First-principles data

When a neutral vacant Zn site (Va<sub>Zn</sub>) in Li<sub>16</sub>Zn<sub>8</sub>Al<sub>16</sub>Se<sub>39</sub> (P1) is calculated with r2SCAN+rVV10, the total magnetic moment change ΔM upon vacancy formation is 0.00 μB.
When a neutral Ti vacancy in TiO (Pm-3m) is calculated with r2SCAN meta-GGA, the total magnetic moment change ΔM upon vacancy formation is -10.67 μB.
When a neutral Hg vacancy in Hg4TeS3 (Pmn21) is calculated with r2SCAN+rVV10, the total magnetic moment change ΔM upon vacancy formation is 0.00 μB.
We ran r2SCAN meta-GGA on a neutral vacant N site (Va<sub>N</sub>) in Co<sub>4</sub>VN<sub>5</sub> (I-4) and found that its total magnetic moment change ΔM upon vacancy formation is 0.00 μB.
We ran r2SCAN meta-GGA on a neutral Ru vacancy in Sr5Ru3H16 (R3m) and found that its total magnetic moment change ΔM upon vacancy formation is 0.00 μB.
We ran r2SCAN meta-GGA on a neutral N vacancy in InNbBO3N (P3) and found that its total magnetic moment change ΔM upon vacancy formation is 1 μB.
We ran r2SCAN meta-GGA on a neutral vacant O site (Va<sub>O</sub>) in NaTlCu<sub>12</sub>Al<sub>16</sub>Th<sub>2</sub>O<sub>48</sub> (Fm-3) and found that its total magnetic moment change ΔM upon vacancy formation is 2 μB.
We ran r2SCAN meta-GGA on a neutral vacant Cd site (Va<sub>Cd</sub>) in HgCd<sub>2</sub>O<sub>3</sub> (R-3m) and found that its total magnetic moment change ΔM upon vacancy formation is 1.94 μB.